| Formula | Symmetry | Case | Theory | Remark | Result |
|---|---|---|---|---|---|
| tetragonal AgBS₂ | I4̄2d, No. 122 | - | rMS-RPBEl | - | electron effective mass m* 0.38 m0 |
| orthorhombic C₄Si₃Ti | Amm2, No. 38 | (001)-plane biaxial strain: +1% | PET-OMat-S (machine-learned potential) | - | energy difference ΔE with respect to the unstrained lattice 2.178 meV/atom; average in-plane stress (tensile positive) 3.065 GPa |
| tetragonal GaNa₂S₄Sc | I4̄, No. 82 | - | HISS | - | theoretical energy gap 4.4 eV |
| orthorhombic Co₂PbSn₃ | Fmm2, No. 42 | - | hybrid DFT (HSE06) | - | volume 18 Å^3/atom |
| monoclinic CaIn₄MgO₈ | Pm, No. 6 | - | vdW-DF3-opt2 | doubtful: it relaxed to a cell whose proportions differ from the given one's by over 8% | E_mix (ref. CaIn₂O₄ and MgIn₂O₄, both P21/m) 40.71 meV/atom |
| trigonal Ga₃InS₂Te₂ | P3m1, No. 156 | at 1.5 gigapascals | HSE06+D3(BJ) | - | volume 25 Å^3/atom |
| tetragonal C₃Si₂Ti | I4̄m2, No. 119 | -0.75% axial strain in the [001] direction | hybrid DFT (HSE06) | - | theoretical E_g^dir 1.695 eV |
| orthorhombic ordered Hg₀.₇₅Zn₀.₂₅Te | Amm2, No. 38 | at 2 gigapascals | vdW-DF3-opt2 | - | volume 33 Å^3/atom |